Simulation summary

## hexagonal dipotassium hexafluoromanganate
hybrid DFT (HSE06) results
formation energy: -2.80 eV per atom

## antiperovskite Nd3InN (Pm-3m)
DFT (r2SCAN) results
formation energy: -1.04 eV per atom